Simulation summary

At the DFT-HSE06 level, the (110) surface of Mo2C (space group Pbcn) (7.4 Å film) shows a D(E) averaged from about 0.2 eV below to about 0.2 eV above E_F of 0.501 states/eV per atom.